Crystal & Symmetry & Case & Theory & Remark & Result \\
\hline
LiPt$_{8}$ & I4/mmm & lattice fixed to that of Pt$_{8}$Cu & HSE06 hybrid DFT & - & density of states within about 0.2 eV of the Fermi energy 0.620 states/eV per atom \\
PbSiC$_{2}$ & Pmm2 & under 1 GPa & rev-vdW-DF2 & - & density of states within about 0.2 eV of the Fermi energy 0.339 states/eV per atom \\
ZnRh$_{2}$Ba$_{2}$ & R$\bar{3}$m & - & PET-OMat-S (machine-learned potential) & - & ΔE$_{f}$ -0.26 eV/atom \\
Bi$_{2}$FeSrO$_{6}$ & R3 & - & HSE06 hybrid DFT & - & magnetization M 0.40 μB/atom \\
AgSn2Sb & P2/m & P2/m order with 67% unlike pairs & PET-MAD-S 1.6 (machine-learned potential) & - & ΔE relative to the R$\bar{3}$m configuration 74.61 meV per atom \\
BiSnRb & P6$_{3}$mc & - & DFT (PBEsol) & doubtful & ⟨ε$_{∞}$⟩ 19.56; long-wavelength refractive index n$_{∞}$ averaged over polarisation directions 4.423 \\
Al$_{5}$FeY$_{3}$ & P$\bar{6}$2m & - & SOGGA & not the ground state & ΔE$_{f}$ -0.42 eV/atom \\
wurtz-stannite copper zinc silicon sulfide & - & - & DFT (PBEsol) & - & hole eff. mass (directional harmonic avg.) 0.643 m0 \\